| Compound | Case | Method | Remark | Ir 4f7/2 core-level binding energy (CLBE, Fermi-level reference, aligned to one measured peak) [eV] | Ir 4f7/2 CLS relative to the substrate component [eV] |
|---|---|---|---|---|---|
| Ir(111), with a quarter layer of O in fcc hollows (2×2) | surface Ir atom (bonded to O and 9 Ir, and to Hf of the adsorbate; 1.3 Å below the adsorbate-free surface's top heavy atom) beside reacted HfI4 (split into HfI3 (on Ir and O) and I (on Ir)), coverage 0.98 per nm² | PBEsol ΔSCF on r²SCAN+rVV10 geometries | its lab check passed, but had no case like this; other products may be lower | 60.68 | -0.13 |